La3SiN4F (Pnma) by DFT (r2SCAN) => hole mass (along b) 0.89 m_e, hole mass (along c) 2.7 m_e, hole mass (along a) 4.5 m_e
C8H24InPSi2 (P-1) by r²SCAN+rVV10 => hole mass (at 4° from [110]) 10 m_e, hole mass (at 7° from [1−10]) 24 m_e, hole mass (at 5° from the normal to the ab plane) 30 m_e
O4 Sm1 V1 (I4₁/a, No. 88) by DFT (r2SCAN) => hole mass (in the ab plane) 2.4 m_e, hole mass (along c) 7.3 m_e
LaAuO3 (P21/m) by DFT (r2SCAN) => hole mass (at 7° from [101]) 1.4 m_e, hole mass (along b) 1.9 m_e, hole mass (at 21° from [10−1]) 6.3 m_e
Ca1 La2 N4 Th1 (I4/mmm, No. 139) by DFT (r2SCAN) => hole mass (in the ab plane) 0.47 m_e, hole mass (along c) 3.2 m_e
Cl3 Gd1 (Cmcm, No. 63) by r²SCAN+rVV10 => hole mass (along c) 0.55 m_e, hole mass (along a) 3.6 m_e, hole mass (along b) 4.1 m_e
Ag2 Ni2 O6 Te1 (C2/m, No. 12) by r²SCAN+U => hole mass (at 9° from c) 0.79 m_e, hole mass (along b) 3.7 m_e, hole mass (at 9° from the normal to the bc plane) 16 m_e
Rb3Ag3P2 (R-3m) by r²SCAN+rVV10 => hole mass (in the ab plane) 0.96 m_e, hole mass (along c) 1.6 m_e